At the PBEsol level, Ba2AgCu4Sb3 (space group P-4m2) shows a ΔH_f of -0.4 eV atom⁻¹.
According to r2SCAN+rVV10, CoNi2InSb (space group P3m1) has a ΔH_f of 0.0 eV atom⁻¹.